Calculated properties

Task: estimate the optPBE-vdW result for Mg3Pt4Zn (I4/mmm).
Answer: formation energy per atom -0.83 eV/atom

Q: What does PET-MAD-S 1.6 (machine-learned potential) give for K2NaLiTeSe (I212121)?
A: The formation energy per atom is -1.29 eV/atom.

Task: estimate the rVV10 result for FeCo3S4 (I-42m, no. 121).
Answer: formation energy per atom -0.51 eV/atom

Task: estimate the HSE06 result for Li2Sn2BrCl5 (P1, no. 1).
Answer: formation energy per atom -1.36 eV/atom

Task: estimate the vdW-DF2 result for KNCO (R3m, no. 160).
Answer: formation energy per atom -1.23 eV/atom

Task: estimate the r²SCAN+D3(BJ) result for B4PAsSb2 (Pmm2, no. 25).
Answer: formation energy per atom 0.09 eV/atom

Q: What does r²SCAN+D3(BJ)-ATM give for Na2In2Se3Te (C2)?
A: The formation energy per atom is -0.93 eV/atom.

Task: estimate the TPSS result for Sr2Al2Si2PN5 (P1, no. 1) (remark: doubtful: it includes the strain energy of another functional's geometry).
Answer: formation energy per atom -1.13 eV/atom